ordered CdTe0.5S0.5 (P-4m2, tetragonal) was studied in MACE-MPA-0+D3(BJ) (machine-learned potential), where its V/N equals 29.8 Å³/atom.
A Zn_In center in ordered In0.5Al0.5As (R3m, rhombohedral) (-1.2% biaxial strain in the (0001) plane (cubic {111}), 1 in 7 substituted) was studied in PBEsol (remark: doubtful: it includes the strain energy of another functional's geometry), where its substitution energy equals 0.52 eV.
Within r2SCAN, a (010)-oriented surface of ordered Hf0.25Zr0.5Ti0.25O2 (Cmmm, orthorhombic) (3.4 Å thick film) is found to have an avg. NN distance rNN of 1.994 Å, a slab thickness between the outermost nuclei of 2.459 Å and a shortest interatomic contact of 1.946 Å.
Within PBE+D3(BJ), In3Ga3AsPSb4 (Cm) (remark: doubtful: it includes the strain energy of another functional's geometry) is found to have a ΔHf of -0.10 eV/atom.
A neutral V_As center in chalcopyrite BeSnAs2 (supercell of 32 atoms) was studied in r2SCAN, where its net magnetic moment of the simulation cell (spin only) equals 0.992 Bohr magnetons and its largest atomic spin magnetic moment equals 0.096 Bohr magnetons.
A (100)-oriented surface of TiVO4 (I-4m2, tetragonal) (5.7 Å thick film) was studied in LDA, where its work function φ equals 4.99 eV.
Within PET-MAD-S 1.6 (machine-learned potential), a neutral V_Pt center in PtPdSi (I-4m2, tetragonal) (pure-element reservoirs, 24-atom supercell) (remark: doubtful) is found to have a formation energy of 2.01 eV.
Within PBEsol, a (001)-oriented surface of rock salt germanium carbide (Fm-3m, cubic) (15.2 Å thick film) is found to have a density of electronic states g(E) within roughly 0.2 eV on either side of the Fermi level of 0.400 states/eV per atom.
ordered Mg0.75Zn0.25SiN2 (P1, triclinic) was studied in BLYP, where its V/N equals 11.1 Å³/atom.
A P_S center (next to 1 Sn and 2 Zr) in ZrSnS4 (P2/m, monoclinic) (1 in every 16 substituted) was studied in SevenNet-0+D3(BJ) (machine-learned potential), where its substitution energy equals 1.65 eV.
A Ti_Bi center in GeBiSbSe4 (R3m, rhombohedral) (1 in every 4 substituted) was studied in rev-vdW-DF2, where its lattice constant a equals 4.028 Å, its c equals 38.84 Å, its average nearest-neighbor distance at the 6-coordinate dopant site equals 2.655 Å and its ΔV_atom/V_atom equals -2.190 %.
Within MACE-MPA-0 (machine-learned potential), MnFeB2 (Pmn2_1, orthorhombic) is found to have a V/N of 7.8 Å³/atom.
Within rev-vdW-DF2, PtPdSe2S2 (Pc, monoclinic) (remark: without LO-TO splitting) is found to have a top zone-centre optical mode of 358 cm⁻¹.
The (11-20) surface of HfZrSe4 (R-3m) (7.4 Å film) was studied in r2SCAN, where its work function φ equals 4.89 eV.
Within PBE, LiAgBi2I8 (C2/m, monoclinic) (remark: doubtful: the cell and its end members may not have kept one structure) is found to have a mixing enthalpy with respect to Imma AgBiI4 and Imma LiBiI4 of 0.791 meV per atom.
Within WC, an isolated sheet of CdMnBr2Cl2 is found to have a largest atomic spin magnetic moment of 4.372 Bohr magnetons.
A (101)-oriented surface of BaIr2P2 (I4/mmm, tetragonal) (3.8 Å thick film) was studied in PBEsol, where its specific surface energy equals 1.29 J/m^2.
Within HSE06@PBE, the (11-20) surface of KNaF2 (R-3m) (5.2 Å film) is found to have a calculated energy gap of 6.52 eV.
The (11-20) surface of In2AlSb3 (P3m1) (4.5 Å film) was studied in HSE06@PBE, where its VBM depth below vacuum equals 5.22 eV.
Within LDA, a (11-20)-oriented surface of Si3GeSn2 (P3m1, trigonal) (H-capped slab of thickness 4.2 Å) is found to have a VBM depth below vacuum of 5.02 eV.
Within vdW-DF-C09, GaAl5PSb2As3 (Pm) (remark: doubtful: it includes the strain energy of another functional's geometry) is found to have a ΔHf of -0.33 eV/atom.
A neutral Ca_Ni center in CaNi2P2 (I4/mmm, tetragonal) (supercell of 25 atoms) was studied in PBEsol, where its mean radial displacement of the defect's first coordination shell (positive outward) equals 0.251 Å and its maximum change in position of a host atom equals 0.254 Å.
A Ti_Sc center in ScIn2AlO6 (R3, rhombohedral) (1 in every 4 substituted) was studied in SevenNet-l3i5 (machine-learned potential), where its substitution energy equals 1.34 eV.
A sheet of NbWS4 (Pm) (1 layer) was studied in PW91, where its density of electronic states g(E) within roughly 0.2 eV on either side of the Fermi level equals 0.489 states/eV per atom.